formula; system; method; remark; Ta–N distance for the scissile bond (attacked to departing atom) [Å]; d(Ta–H) between the attacked atom and the attacking atom from the molecule [Å]; r(attacking H···transferred H) [Å]; leaving N–transferred H separation [Å]
Ta₃N₅ (amorphous); reaction Ta-N + H2 → Ta-H + H-N of one molecule with one Ta-N bond, in the product state for one representative 2.18 Å Ta–N bond, attacked Ta initially coordinated by 6 N, leaving N by 3 Ta at 92° and 95° to that bond; r²SCAN+rVV10; "a learned potential made the glass; other bonds change too; the attacked bond doesn't fully break"; 2.15; 1.92; 2.25; 1.02